First-principles data

[PET-OMat, quasi-harmonic to first order (on a structure that the potential relaxed and DFT didn't)] NaCl-type zirconium monoarsenide: mean linear thermal expansion at 300 K by a learned potential = 14.0 10⁻⁶/K, mean linear thermal expansion from 300 to 1000 K by a learned potential = 14.4 10⁻⁶/K, mean Grüneisen parameter at 300 K by a learned potential = 2.59, thermal expansion along a at 300 K by a learned potential = 14.0 10⁻⁶/K, thermal expansion along b at 300 K by a learned potential = 14.0 10⁻⁶/K, thermal expansion along c at 300 K by a learned potential = 14.0 10⁻⁶/K